K₂CuBiI₆ (space group Fm3̄m) / PET-OMAD-S (machine-learned potential) / V/N: 39.1 Å³/atom